DFT results

4H-SiC (space group P63mc), Cl on C's site next to a vacancy of C, on the quasi-cubic site of C and the quasi-cubic site of C, net spin 0 μB at charge +3 and 1 μB at charge +2, in a metastable form at charge +3 by r²SCAN + one-dimensional multiphonon theory with HSE06 coupling (remark: from an extrapolated curve; other routes probably dominate; such values missed their lab check badly, and real capture can be far faster) -> direct multiphonon electron capture cross-section at room temperature, charge state +3 2.2e-21 cm²
monoclinic HfO2 (space group P21/c), interstitial Ta, net spin 0 μB at charge +3 and 1 μB at charge +2 by r²SCAN + one-dimensional multiphonon theory with HSE06 coupling (remark: the spin is unsure; a lower electronic state was found; from an extrapolated curve; other routes probably dominate; such values missed their lab check badly, and real capture can be far faster) -> direct multiphonon electron capture cross-section at room temperature, charge state +3 2.5e-16 cm²
beta-Si₃N₄, substitutional Os impurity at the Si site, total magnetic moment 0 μB for q = 0 and 1 μB for q = -1 by HISS + one-dimensional multiphonon theory with HSE06 coupling (remark: from an extrapolated curve; depends on where the coupling is taken; such values missed their lab check badly, and real capture can be far faster) -> direct multiphonon electron capture cross-section at room temperature, charge state 0 7e-23 cm²
baddeleyite (ZrO₂), substitutional Te impurity at the O site, 4-coordinate O site, mean O–Zr bond length 2.21 Å, spin-only moments 0 μB (charge +6) and 1 μB (charge +5) by HSE06 + one-dimensional multiphonon theory (remark: it has rearranged away from the named sites; one charge is never the lowest (negative U); an unsure charge correction; one vibration describes it poorly; other routes probably dominate; such values missed their lab check badly, and real capture can be far faster) -> direct multiphonon electron capture cross-section at room temperature, charge state +6 1.1e-22 cm², direct multiphonon electron capture cross-section at 150 K, charge state +6 1e-22 cm², direct multiphonon electron capture cross-section at 450 K, charge state +6 2.7e-22 cm², electron capture coefficient C_n at room temperature by direct multiphonon capture, initial charge state +6 7.1e-16 cm³/s, E_σ for electron capture near 300 K, initial charge state q = +6 0.03 eV
Si, Ni on a lattice site, total magnetic moment 1 μB for q = +1 and 0 μB for q = 0 by HISS + one-dimensional multiphonon theory with HSE06 coupling (remark: the spin is unsure; a lower electronic state was found; the carrier changes its orbital on the way; from an extrapolated curve; near or past the s-wave limit, so it only shows fast capture; such values missed their lab check badly, and real capture can be far faster) -> direct multiphonon hole capture cross-section at room temperature, charge state 0 1.8e-13 cm²
α-quartz SiO₂, Au interstitial, total magnetic moment 0 μB for q = +1 and 1 μB for q = 0 by HSE06 + one-dimensional multiphonon theory (remark: one charge is never the lowest (negative U); from an extrapolated curve; near or past the s-wave limit, so it only shows fast capture; such values missed their lab check badly, and real capture can be far faster) -> direct multiphonon electron capture cross-section at room temperature, charge state +1 4e-13 cm², direct multiphonon electron capture cross-section at 150 K, charge state +1 4.7e-13 cm², direct multiphonon electron capture cross-section at 450 K, charge state +1 4e-13 cm², electron capture coefficient C_n at room temperature by direct multiphonon capture, initial charge state +1 6.6e-06 cm³/s, E_σ for electron capture near 300 K, initial charge state q = +1 0.00 eV
bixbyite In₂O₃, substitutional Li impurity at the In site, 6-coordinate In site, mean In–O bond length 2.19 Å, spin-only moments 1 μB (charge +1) and 0 μB (charge 0) by HISS + one-dimensional multiphonon theory with HSE06 coupling (remark: the same atoms are lower as another defect; the carrier changes its orbital on the way; other routes probably dominate; depends on where the coupling is taken; such values missed their lab check badly, and real capture can be far faster) -> direct multiphonon electron capture cross-section at room temperature, charge state +1 6.7e-18 cm²
GaN, Rh interstitial, overall spin moment 1 μB when the defect charge is 0, 0 μB when it is -1, metastable arrangement when it is 0 by HSE06 + one-dimensional multiphonon theory (remark: other routes probably dominate; such values missed their lab check badly, and real capture can be far faster) -> direct multiphonon electron capture cross-section at room temperature, charge state 0 9e-18 cm², direct multiphonon electron capture cross-section at 150 K, charge state 0 1.3e-17 cm², direct multiphonon electron capture cross-section at 450 K, charge state 0 7.2e-18 cm², electron capture coefficient C_n at room temperature by direct multiphonon capture, initial charge state 0 2.3e-10 cm³/s, E_σ for electron capture near 300 K, initial charge state q = 0 -0.01 eV